[DFT-PBEsol] CeO₂ (cerium(IV) oxide) in Fm3̄m, cubic, fluorite structure: unit cell dimension a = 5.401 Å [observed: a = 5.41 Å (fluorite, X-ray diffraction)]
[HSE06 on r²SCAN geometries] SiC (carborundum) in F4̄3m, cubic, under [111] uniaxial tensile stress (remark: the same calculation in r2SCAN missed its lab check): theoretical tensile strength (estimated at the strain of the r2SCAN stress peak) = 51.3 GPa